First-principles data

Compound & Space group & Case & Theory & Result \\
\hline
In$_{2}$PSb & No. 122 & - & hybrid DFT (HSE06) & formation energy per atom -0.26 eV per atom \\
NbRh & No. 123 & +0.8% (100) biaxial strain & DFT (r2SCAN) & electronic DOS in a window of about ±0.2 eV centered on the Fermi energy 0.800 states/eV per atom; mean magnitude of the group velocity on the Fermi surface 6.259 10⁵ m/s; elastic strain energy 2.635 meV atom⁻¹; mean biaxial stress (tension positive) 3.404 GPa \\